{"compound": "Co2NiSi6", "space_group": "P-3m1", "system": "+1.2% uniaxial strain along [0001]", "method": "PBE", "mean transverse strain [%]": -0.256}
{"compound": "Mg3Pb5S7Se", "space_group": "R3m", "system": "+0.8% biaxial strain in the (0001) plane", "method": "PBEsol", "volume [Å³ per atom]": 23}
{"compound": "ZrV₂SSe₅", "space_group": "P3m1", "method": "PBE+D3(BJ)", "net moment [μB per atom]": 0.2}
{"compound": "ZrTi3N4", "space_group": "Imma", "method": "PBE", "energy of formation [eV per atom]": -1.9}
{"compound": "Hf₂GeO₆", "space_group": "Immm", "method": "r²SCAN", "remark": "doubtful", "hole mass (harmonic mean over directions) [m_e]": 1.000}
{"compound": "CoNi₂SO₆", "space_group": "R3", "method": "PBE", "remark": "doubtful", "energy of formation [eV per atom]": -0.6}
{"compound": "SnGeS2", "system": "sheet", "method": "PBE", "ionization potential [eV]": 4.8}
{"compound": "Li₂TiO₃ (lithium metatitanate)", "space_group": "Immm", "method": "PBE0", "theoretical band gap [eV]": 4.3}